Simulation summary

| Formula | System | measured | Functional | Remark | Result |
|---|---|---|---|---|---|
| film of MgLa on AlN (000-1) | - | - | r2SCAN with HSE06 band edges | this method failed its lab check | electron Schottky barrier 2.03 eV; hole Schottky barrier 3.58 eV |
| Al0.875Ga0.125As0.375Sb0.625/Al0.3125Ga0.6875As0.6875Sb0.3125, coherently strained to (001)-oriented InP | - | - | HSE06 with spin–orbit coupling | - | conduction band offset ΔE_c (positive if lower in the first layer) -0.304 eV; valence band offset ΔE_v (positive if lower in the second layer) -0.041 eV; computed band gap E_g of the first layer 1.407 eV; computed band gap E_g of the second layer 1.062 eV |
| interface between Cu (001) and IrSi (010) | - | - | r2SCAN+rVV10 | - | interface separation energy 3.49 J/m²; work of adhesion (capped at twice the metal surface energy) 3.49 J/m²; equilibrium contact angle 43 degrees; interfacial distance 1.85 Å |
| BaS3 (101) (P-42_1m)/Cu2HgSiSe4 (010) (Pmn2_1) interface | - | - | r2SCAN+rVV10 | - | work of separation per unit area 0.58 J/m²; smallest cross-interface atomic separation 2.23 Å; interface dipole Δ -0.46 eV |
| LaSc0.25Y0.75O3/Ba0.5Pb0.5HfO3 on Ba0.5Pb0.5HfO3(001) | - | - | a dielectric-dependent hybrid with spin–orbit coupling | this method failed a lab check: barrier for electrons | conduction band offset ΔE_c (positive if lower in the first layer) -1.865 eV |
| film of La on H-terminated diamond (001) | - | - | r2SCAN with HSE06 band edges | this method failed its lab check | electron Schottky barrier 3.63 eV; hole Schottky barrier 1.67 eV |
| C49-TiSi2(010)/Si(001):As_Si, interface site | incorporated dose: 1.69x10^14 at/cm2 | - | DFT-r2SCAN | an idealized interface; this method failed its lab check | Φ_Bn 0.47 eV; hole Schottky barrier height 0.31 eV |
| film of OsB2 on diamond (001) | - | - | r2SCAN with HSE06 band edges | this method failed its lab check | electron Schottky barrier 4.57 eV; hole Schottky barrier 0.73 eV |
| R-3m Sb(0001) on I4/mmm Ba4As2O(001) | - | - | r2SCAN+rVV10 with HSE06 band edges | this method failed a lab check: a barrier's change between two metals on one substrate | electron Schottky barrier 0.55 eV; hole Schottky barrier 0.58 eV |
| P4/mmm TiAl(101) on Cmcm Al2TiO5(011) | - | - | r2SCAN+rVV10 with HSE06 band edges | this method failed a lab check: a barrier's change between two metals on one substrate | electron Schottky barrier 0.58 eV; hole Schottky barrier 4.14 eV |
| film of RhSi on Si (001) | - | RhSi on Si: Schottky barrier for electrons = 0.74 eV (n-type, highest reported value), Schottky barrier for holes = 0.33 eV (p-type) | r2SCAN with HSE06 band edges | this method failed its lab check | electron Schottky barrier 0.66 eV; hole Schottky barrier 0.46 eV |
| crystalline HfTiC2 in contact with a-HfO2, with 7 interfacial O atoms per nm² | - | - | DFT-r2SCAN | a learned potential made the glass | workfunction of the detached gate metal 5.165 eV |